Within rVV10, ZnNi5 (Cmmm) is found to have an electronic density of states near the Fermi level (within about 0.2 eV) of 1.254 states/eV per atom, a degree of spin polarisation around EF of -60.44 %, a max. atomic spin moment ms of 0.456 μB, a MAE per atom (> 0 for easy axis) of -0.006 meV atom⁻¹, a magnetocrystalline anisotropy constant K (K > 0 for an easy axis) of -0.086 MJ/m³ and an orbital contribution to the magnetic moment of the most magnetic element of 0.036 μB.

Within r2SCAN meta-GGA, LaPd6Pb (P4/mmm) is found to have an electronic density of states near the Fermi level (within about 0.2 eV) of 0.246 states/eV per atom, a VRH shear modulus G of 45.51 GPa, an aggregate Young's modulus Y (VRH) of 122.3 GPa, an elastic tensor component C11 of 180.1 GPa, an elastic tensor component C12 of 99.47 GPa and an elastic tensor component C13 of 108.3 GPa.

Bi6S2Te7 (C2/m) was studied in r²SCAN+D3(BJ), where its formation energy equals -0.29 eV per atom.

Within r2SCAN meta-GGA, CrH3 (Pm-3m) (remark: doubtful) is found to have a volume per atom of 5.3 Å3/atom.

NaLiMgZrSe4 (P2/m) (ε_[100] = -1.5%, uniaxial) was studied in SCAN, where its computed min. direct gap equals 0.823 eV.

Within BLYP, AgBSi4N4 (P-43m) is found to have a softest optical mode frequency at q = 0 (negative if unstable) of -28.10 cm-1.

WHf3O8 (Immm) was studied in r2SCAN meta-GGA, where its crystal density equals 9.635 g/cc, its mean NN distance equals 2.041 Å, its cell length a equals 6.334 Å, its lattice constant b equals 6.751 Å, its lattice parameter c equals 6.830 Å and its average of the 6 shortest interatomic distances from the Hf site equals 2.078 Å.

Within r2SCAN meta-GGA, C5FeS5 (C2/c) is found to have a computed min. direct gap of 2.255 eV.

Y8Pd (P-62m) ((0001) biaxial strain, ε = -0.8%) was studied in r2SCAN meta-GGA, where its electronic density of states near the Fermi level (within about 0.2 eV) equals 1.232 states/eV per atom, its ΔE vs. the undeformed cell equals 0.706 meV atom⁻¹ and its average in-plane stress (σxx + σyy)/2 (tensile > 0) equals -0.643 GPa.

Within MS-PBEl, VSn2S6 (C2/m) is found to have an electronic density of states near the Fermi level (within about 0.2 eV) of 0.134 states/eV per atom, a degree of spin polarisation around EF of 79.85 % and a max. atomic spin moment ms of 1.162 μB.

Zr2Nb2B3 (C2/m) was studied in r²SCAN+rVV10, where its formation energy equals -0.47 eV per atom.

Nb10Sn7 (P-31m) was studied in DFT (PBEsol), where its formation energy equals -0.15 eV per atom.

Ni2Mo2AgCu3 (P4mm) was studied in SG4, where its volume per atom equals 12.8 Å3/atom.

Within r2SCAN meta-GGA, CaS2O7 (P-1) (remark: doubtful: it includes the strain energy of another functional's geometry) is found to have a formation energy of -1.97 eV per atom.

MoAu2 (P6/mmm) was studied in WC, where its computed band gap Eg equals 0.00 eV.

RbPbP (P63mc) (on the lattice of RbPbAs) was studied in Hartree-Fock, where its computed min. direct gap equals 4.791 eV.